Compound; Space group; System; Method; Mean Ge 3d5/2 core-level shift due to screening [eV]
Br₂Ge₅In₄Se₄; R3̄m, #166; element: Ge; r²SCAN; 0.27